Computed values

r2SCAN gives SnTa (I4/mmm) (on the lattice of VSn) a DOS within ~0.2 eV of EF of 0.759 states/eV per atom, a mean Fermi velocity ⟨vF⟩ of 4.050 10⁵ m/s, a directionally averaged bare plasma frequency of 4.701 eV, an intraband plasma energy for polarisation parallel to the basal plane of 5.303 eV, a ħω_p,c of 3.170 eV and a ρ0λ averaged over transport directions of 10.81 10⁻¹⁶ Ω m².